{"compound": "Al₂O₃ (amorphous, 7.2 surface F per nm²)", "system": "reaction Hf(OtBu)4 → Hf(OtBu)3* + OtBu* (Hf(OtBu)4 = tetrakis(tert-butoxo)hafnium), 2.22 nm² cell", "method": "r2SCAN+rVV10", "remark": "an unconfirmed saddle; one patch of a glass that a learned potential made; the slab has a lower form", "q_Bader of the reacting Al atom at the transition state [e]": 2.60, "q_Bader of the reacting Hf atom at the transition state [e]": 2.71}